Calculated properties

With B3LYP-D4/C-PCM with no outer waters, we obtain for aqueous [Ru(CH3O3S)(H2O)5]²⁺ (octahedral, doublet, ligand bound by 1 sulfuryl O; ligand, in any protonation state: methanesulfonate) a bond length from Ru to the ligand's sulfuryl O of 2.005 Å, a shortest bond length from Ru to water of 2.030 Å and a longest bond length from Ru to water of 2.095 Å. With PBEsol ΔSCF on r2SCAN+rVV10 geometries, we obtain for a Ti atom (bonded to 4 Cl, and to 2 N of the surface) of intact adsorbed TiCl4 on bare AlN(10-10) (coverage 1.08 per nm²) (remark: not checked against measurements; partly dissociated, with a bond stretched by over 18%; less sure, as electrons probably drifted into a level that the hole pulls down; less sure for a transition metal in a compound) a core-level Ti 2p3/2 binding-energy shift (relative to Ti bonded to 4 Cl in gaseous TiCl4) of -2.69 eV.